Simulation summary

Within PBEsol on HSE06 geometries, Sc(In) in bixbyite indium(III) oxide (S = 1/2 center of charge +1 and roughly C1 symmetry, on the In site coordinated by 6 O at 2.19 Å on average) is found to have a total net spin on indium atoms of -0.01 electrons, a total net spin on oxygen atoms of 1.02 electrons and a total net spin on scandium atoms of -0.01 electrons. Va(In) in InP (indium phosphide) (S = 1/2 center, net charge -2, symmetry ~C3v) was studied in PBEsol on HSE06 geometries, where its total net spin on indium atoms equals 0.07 electrons and its total net spin on phosphorus atoms equals 0.93 electrons.